Within r2SCAN, BP (boron phosphide) [#194] is found to have a volumetric mass density of 3.369 g/cm³, a mean nearest-neighbour (NN) spacing of 2.176 Å, a unit-cell parameter a of 3.075 Å, a cell length c of 5.028 Å and a minimum distance from B to any other atom of 2.176 Å. Measurements on BP (cubic, F-43m) find a density of 2.97 g/cm³.
Within HSE06, PbHgS<sub>2</sub> (lead mercury sulfide) [#26] is found to have a mean atomic volume of 30.3 Å³ per atom.
the Ag-Zn-Al compound AgZn<sub>2</sub>Al [#119] was studied in rVV10, where its heat of formation equals 0.02 eV atom⁻¹.
Ag<sub>3</sub>SnF<sub>7</sub> (silver tin fluoride) [#8] was studied in r²SCAN+rVV10, where its mean atomic volume equals 13.7 Å³ per atom.